DFT results

the beryllium thorium oxide Be4ThO6 in I-42m was studied in r2SCAN meta-GGA, where its magnetic moment per atom equals 0.0 Bohr magnetons per atom.
Within r2SCAN meta-GGA, the potassium titanium molybdenum nitride KTi4Mo2N7 in P-3m1 is found to have a magnetic moment per atom of 0.0 Bohr magnetons per atom.
Within PBE0, Zr12Sn2TcSiO32 in Fmm2 (remark: the magnetic order is undecided) is found to have a magnetic moment per atom of 0.1 Bohr magnetons per atom.
CsTi2OTe2 in P4/mmm was studied in DFT (PBEsol), where its magnetic moment per atom equals 0.0 Bohr magnetons per atom.
AlRhF6 in R-3 was studied in r2SCAN meta-GGA, where its magnetic moment per atom equals 0.0 Bohr magnetons per atom.
Within HSE06 hybrid DFT, the beryllium gallium oxide BeGa2O4 in Pnma is found to have a magnetic moment per atom of 0.0 Bohr magnetons per atom.
Within r2SCAN meta-GGA, the copper scandium aluminum oxide Cu3Sc2AlO6 in R-3c is found to have a magnetic moment per atom of 0.0 Bohr magnetons per atom.
the rubidium yttrium silver selenide RbY2AgSe4 in Cmcm was studied in r2SCAN+rVV10, where its magnetic moment per atom equals 0.0 Bohr magnetons per atom.